Q: What does HSE give for Zn on Al's site in wurtzite AlN (P63mc) (charge +1, spin 1, about Cs symmetry, nucleus: Al with 4 N at 1.88 to 1.89 Å, 3.74 Å from the atom with the most spin, mean of 2 alike) (remark: the isotropic part lacks core polarization)?
A: The principal ²⁷Al hyperfine value (smallest in size) is -2.86 MHz, the principal ²⁷Al hyperfine value (middle in size) is -5.17 MHz and the principal ²⁷Al hyperfine value (largest in size) is -5.30 MHz.

Q: What does HSE give for an aluminum vacancy adjacent to magnesium replacing aluminum (V$_\text{Al}$–Mg$_\text{Al}$) in θ-alumina (C2/m) (charge -1, spin 3/2, on the Al site with 4 O at a mean 1.77 Å and the Al site with 6 O at a mean 1.93 Å, about Cs symmetry, nucleus: Al with 6 O at 1.80 to 1.99 Å, part of the defect, 6.25 Å from the atom with the most spin) (remark: the ground state is unsure; the isotropic part lacks core polarization)?
A: The principal ²⁷Al hyperfine value (smallest in size) is -4.30 MHz, the principal ²⁷Al hyperfine value (middle in size) is -4.82 MHz and the principal ²⁷Al hyperfine value (largest in size) is -5.34 MHz.